Calculated properties

near-interface aluminum vacancy in a-Al2O3/a-InGaZnO4, within non-crystalline Al2O3, 1.8 Å from interface no. 1; TASK (remark: one site in one model; one charge is only metastable; the glass itself may hold the carrier; includes a wider rearrangement of the stack; the same calculation in HSE06 missed its lab check); defect level (-1/-3) above E_V of a-InGaZnO4 0.16 eV; defect level (-2/-3) above E_V of a-InGaZnO4 -0.02 eV
substitutional zinc (Zn_Si) near the interface in an amorphous SiO2-on-InGaZnO4 stack, both layers amorphous, a-SiO2 side, 5.3 Å from interface 1, site with 4 O nearest neighbors; HSE06 (remark: one site in one model; involves a charge at which the stack's own anions bond to each other; this method missed its lab check); defect level (0/-2) above E_V of a-InGaZnO4 2.53 eV; (0/-2) charge transition level below the CBM of amorphous InGaZnO4 0.10 eV; defect level (0/-2) above E_V of a-SiO2 3.25 eV; (0/-2) charge transition level below the CBM of amorphous SiO2 4.22 eV